Formula; Space group; System; Theory; Remark; Result
ordered ZrPtSe2.5Te1.5; No. 6; -0.8% uniaxial strain along [100]; r2SCAN+rVV10; -; "density of states within about 0.4 eV of the Fermi level 0.218 states/eV per atom; energy relative to the unstrained cell 0.428 meV/atom; uniaxial stress, positive in tension -0.651 GPa"
VMo2PtTe8; No. 10; -; r2SCAN+rVV10; -; "density of states within about 0.4 eV of the Fermi level 0.501 states/eV per atom; spin polarisation near the Fermi level 16.26 %; largest spin moment on one atom 1.874 μB"
W3GaC2; No. 194; -; DFT-LDA; -; density of states within about 0.4 eV of the Fermi level 0.603 states/eV per atom
Pd2AgSn; Pmmm; -; r2SCAN meta-GGA; -; density of states within about 0.4 eV of the Fermi level 0.463 states/eV per atom
PuO; No. 166; +2.4% uniaxial strain along [1-100]; HSE06 hybrid DFT; doubtful: the cells may be in different spin or electronic states, so their differences needn't come from the stated change; "density of states within about 0.4 eV of the Fermi level 0.243 states/eV per atom; largest spin moment on one atom 4.500 μB"
Ca2NiO3F; No. 129; on the lattice of Sr2NiO3F; DFT-LDA; -; "density of states within about 0.4 eV of the Fermi level 0.426 states/eV per atom; spin polarisation near the Fermi level -5.26 %; largest spin moment on one atom 0.646 μB"
Ag8In3Sn; R3m; +3% uniaxial strain along [0001]; HSE06 hybrid DFT; doubtful; density of states within about 0.4 eV of the Fermi level 0.312 states/eV per atom
Fe2Mo; No. 194; +1.5% biaxial strain in the (11-20) plane; GGA-PBEsol; doubtful; "density of states within about 0.4 eV of the Fermi level 1.216 states/eV per atom; spin polarisation near the Fermi level 10.14 %; largest spin moment on one atom 1.128 μB; energy relative to the unstrained cell 7.612 meV/atom; mean in-plane stress, positive in tension 7.065 GPa"
TiCrB4; P6/mmm; on the lattice of MnCrB4; r2SCAN meta-GGA; -; density of states within about 0.4 eV of the Fermi level 0.437 states/eV per atom
Mg4Hf4Cu3AgAu4; No. 215; on the lattice of Mg4Hf4Cu3AgZn4; optB88-vdW; doubtful; density of states within about 0.4 eV of the Fermi level 0.444 states/eV per atom
RhPdIn2; P4/mmm; P4/mmm order with 67% unlike pairs; HSE06 hybrid DFT; doubtful; density of states within about 0.4 eV of the Fermi level 0.366 states/eV per atom
MnPt10; C2/m; -; WC; -; "density of states within about 0.4 eV of the Fermi level 1.208 states/eV per atom; spin polarisation near the Fermi level 13.48 %; largest spin moment on one atom 3.618 μB"
Zr3NbGa2C2; No. 164; P-3m1 order with 17% unlike pairs; vdW-DF; -; density of states within about 0.4 eV of the Fermi level 0.382 states/eV per atom
NbMoCo; No. 1; -; r2SCAN meta-GGA; -; density of states within about 0.4 eV of the Fermi level 0.995 states/eV per atom
TiFeCoSi; F-43m; -; OFR2; -; "density of states within about 0.4 eV of the Fermi level 0.446 states/eV per atom; spin polarisation near the Fermi level 92.88 %; largest spin moment on one atom 0.633 μB"
Sc4TeS2; No. 63; +0.5% biaxial strain in the (010) plane; r2SCAN meta-GGA; -; "density of states within about 0.4 eV of the Fermi level 0.576 states/eV per atom; energy relative to the unstrained cell 0.368 meV/atom; mean in-plane stress, positive in tension 0.582 GPa"
ScBi3V2O9; No. 12; -; GGA-PBEsol; -; "density of states within about 0.4 eV of the Fermi level 0.434 states/eV per atom; spin polarisation near the Fermi level 25.15 %; largest spin moment on one atom 0.563 μB"
ZrNb3Se8; No. 166; -1.2% biaxial strain in the (0001) plane; rev-vdW-DF2; -; "density of states within about 0.4 eV of the Fermi level 0.520 states/eV per atom; energy relative to the unstrained cell 3.127 meV/atom; mean in-plane stress, positive in tension -1.758 GPa"
Ta2MoPd9; No. 123; +3.6% biaxial strain in the (001) plane; r2SCAN meta-GGA; -; "density of states within about 0.4 eV of the Fermi level 0.677 states/eV per atom; spin polarisation near the Fermi level 37.22 %; largest spin moment on one atom 2.646 μB"
Nb2AlW12; I4/m; +4.5% shear strain between [110] and [001]; TASK; -; density of states within about 0.4 eV of the Fermi level 0.518 states/eV per atom
MoAu5; No. 10; -1.6% biaxial strain in the (001) plane; HSE06 hybrid DFT; -; "density of states within about 0.4 eV of the Fermi level 0.336 states/eV per atom; largest spin moment on one atom 2.749 μB"
SrBaHfVO6; No. 216; spins alternating (111) planes; GGA-PBEsol; -; "density of states within about 0.4 eV of the Fermi level 0.305 states/eV per atom; largest spin moment on one atom 0.724 μB; energy relative to the ferromagnetic start 14.44 meV per V atom"
Sr2PtAuGa12; I4/mmm; +3% biaxial strain in the (100) plane; DFT-LDA; -; density of states within about 0.4 eV of the Fermi level 0.305 states/eV per atom
Zr2Sn3Se10; No. 12; -1.6% uniaxial strain along [010]; DFT-LDA; -; "density of states within about 0.4 eV of the Fermi level 0.179 states/eV per atom; energy relative to the unstrained cell 2.120 meV/atom; uniaxial stress, positive in tension -1.732 GPa"